Calculated properties

cubic Zr3Al (No. 221), vacancies created by randomly removing Zr atoms, 5.8 per 100 lattice sites, or 8% of the Zr sites by r²SCAN on PBEsol geometries -> N(E_F) 0.77 states/(eV atom)